Calculated properties

β-Sn [I41/amd], dilute La solute by DFT-r2SCAN (remark: it replaces Sn) => solution energy referenced to the solute's elemental chemical potential -1.32 eV, change in volume on solute incorporation 15.6 Å³ per solute atom, vacancy–solute binding energy at the most strongly binding neighbor site 1.00 eV
Ba1 In4 [I4/mmm], dilute limit of Mo doping by DFT-r2SCAN (remark: it replaces In; with a chemical potential of -0.3 eV for the replaced atom) => solution energy referenced to the solute's elemental chemical potential 2.18 eV
Chevrel-phase SrMo₆S₈, dilute limit of Al doping by DFT-r2SCAN (remark: it replaces Sr; with a chemical potential of -4.06 eV for the replaced atom) => solution energy referenced to the solute's elemental chemical potential -0.09 eV
anti-CdI2-type Ta₂C, dilute limit of W doping by DFT-r2SCAN (remark: it replaces Ta; with a chemical potential of -0.64 eV for the replaced atom) => solution energy referenced to the solute's elemental chemical potential 0.36 eV
DyTiGe [P4/nmm], dilute In solute by DFT-r2SCAN (remark: it replaces Ge; with a chemical potential of -2.39 eV for the replaced atom) => solution energy referenced to the solute's elemental chemical potential -0.71 eV
Ti6Ni16Si7 [Fm-3m], dilute Fe solute by DFT-r2SCAN (remark: it replaces Ti; with a chemical potential of -1.59 eV for the replaced atom) => solution energy referenced to the solute's elemental chemical potential 0.35 eV
HfAl4C4 [P-3m1], dilute Zr solute by DFT-r2SCAN (remark: it replaces Hf; with a chemical potential of -2.23 eV for the replaced atom) => solution energy referenced to the solute's elemental chemical potential -2.10 eV
Heusler Co₂MnGa [Fm-3m], dilute limit of Au doping by DFT-r2SCAN (remark: it replaces Co; with a chemical potential of -0.13 eV for the replaced atom) => solution energy referenced to the solute's elemental chemical potential 0.01 eV
Ba1 Ge2 Ru2 [Fddd], dilute boron on the germanium site by DFT-r2SCAN (remark: with a chemical potential of -1.17 eV for the replaced atom) => solution energy referenced to the solute's elemental chemical potential 0.00 eV
Co1 Ge1 Mn1 [P3m1], dilute boron on the germanium site by DFT-r2SCAN (remark: with a chemical potential of 0.0 eV for the replaced atom) => solution energy referenced to the solute's elemental chemical potential -0.32 eV
Ni3 Pd1 Si4 [P2₁/m], dilute limit of Ru doping by DFT-r2SCAN (remark: it replaces Pd; with a chemical potential of -0.99 eV for the replaced atom) => solution energy referenced to the solute's elemental chemical potential -1.42 eV
Se4 V5 [C2/m], dilute limit of Ni doping by DFT-r2SCAN (remark: it replaces V; with a chemical potential of 0.0 eV for the replaced atom) => solution energy referenced to the solute's elemental chemical potential 0.98 eV
alpha-Al, dilute limit of Mo doping by DFT-r2SCAN (remark: it replaces Al) => solution energy referenced to the solute's elemental chemical potential -0.86 eV, solution energy E_sol at solute saturation 0.74 eV, change in volume on solute incorporation -2.8 Å³ per solute atom, vacancy–solute binding energy at the most strongly binding neighbor site -0.28 eV
D022 TiAl3 [I4/mmm], dilute Te solute by DFT-r2SCAN (remark: it replaces Al; with a chemical potential of -0.31 eV for the replaced atom) => solution energy referenced to the solute's elemental chemical potential 0.37 eV
Al1 Fe2 Mn1 [I4mm], dilute limit of Sn doping by DFT-r2SCAN (remark: it replaces Al; with a chemical potential of -0.63 eV for the replaced atom) => solution energy referenced to the solute's elemental chemical potential 0.48 eV
In1 Sc3 [Pm-3m], dilute limit of Al doping by DFT-r2SCAN (remark: it replaces In; with a chemical potential of -1.46 eV for the replaced atom) => solution energy referenced to the solute's elemental chemical potential -1.02 eV
orthorhombic PtSi, dilute limit of Cr doping by DFT-r2SCAN (remark: it replaces Pt; with a chemical potential of -1.38 eV for the replaced atom) => solution energy referenced to the solute's elemental chemical potential -0.56 eV
L10 MnIr, dilute limit of Ti doping by DFT-r2SCAN (remark: it replaces Mn; with a chemical potential of -0.91 eV for the replaced atom) => solution energy referenced to the solute's elemental chemical potential -1.91 eV
B1 Si2 Ti6 [P-62m], dilute limit of Co doping by DFT-r2SCAN (remark: it replaces B; with a chemical potential of -1.97 eV for the replaced atom) => solution energy referenced to the solute's elemental chemical potential 0.07 eV
Ta3Al2C [P4132], dilute S solute by DFT-r2SCAN (remark: it replaces C; with a chemical potential of -1.62 eV for the replaced atom) => solution energy referenced to the solute's elemental chemical potential -0.82 eV
antiperovskite Mn₃CuN [Pm-3m], dilute limit of Sb doping by DFT-r2SCAN (remark: it replaces Cu; with a chemical potential of 0.0 eV for the replaced atom) => solution energy referenced to the solute's elemental chemical potential 0.27 eV
ω-WB₂, dilute scandium on the tungsten site by DFT-r2SCAN (remark: with a chemical potential of -0.51 eV for the replaced atom) => solution energy referenced to the solute's elemental chemical potential -1.83 eV
transjordanite (Ni₂P), dilute limit of As doping by DFT-r2SCAN (remark: it replaces P; with a chemical potential of -0.6 eV for the replaced atom) => solution energy referenced to the solute's elemental chemical potential 0.15 eV
θ-TaN [P-6m2], dilute Ni solute by DFT-r2SCAN (remark: it replaces Ta; with a chemical potential of -1.59 eV for the replaced atom) => solution energy referenced to the solute's elemental chemical potential 2.18 eV
Ta₂GaC MAX phase, dilute limit of La doping by DFT-r2SCAN (remark: it replaces Ta; with a chemical potential of -0.74 eV for the replaced atom) => solution energy referenced to the solute's elemental chemical potential 1.68 eV
C15 TaCo₂ [Fd-3m], dilute limit of Au doping by DFT-r2SCAN (remark: it replaces Ta; with a chemical potential of -0.41 eV for the replaced atom) => solution energy referenced to the solute's elemental chemical potential -0.30 eV
Ti4GeSi7 [I212121], dilute Ga solute by DFT-r2SCAN (remark: it replaces Ge; with a chemical potential of 0.0 eV for the replaced atom) => solution energy referenced to the solute's elemental chemical potential 0.15 eV
Fe3 Ge1 [Pm-3m], dilute limit of Ga doping by DFT-r2SCAN (remark: it replaces Ge; with a chemical potential of -0.2 eV for the replaced atom) => solution energy referenced to the solute's elemental chemical potential -0.43 eV
C2 Si1 V5 [I4/mcm], dilute limit of Al doping by DFT-r2SCAN (remark: it replaces Si; with a chemical potential of -1.33 eV for the replaced atom) => solution energy referenced to the solute's elemental chemical potential 0.29 eV
orthorhombic NiGe, dilute limit of Fe doping by DFT-r2SCAN (remark: it replaces Ni; with a chemical potential of -0.53 eV for the replaced atom) => solution energy referenced to the solute's elemental chemical potential 0.23 eV
rock-salt NbC [Fm-3m], dilute Ga solute by DFT-r2SCAN (remark: it replaces Nb; with a chemical potential of -1.29 eV for the replaced atom) => solution energy referenced to the solute's elemental chemical potential 2.50 eV
Pb3 Yb5 [P6₃/mcm], dilute limit of Mn doping by DFT-r2SCAN (remark: it replaces Yb; with a chemical potential of -0.55 eV for the replaced atom) => solution energy referenced to the solute's elemental chemical potential 1.03 eV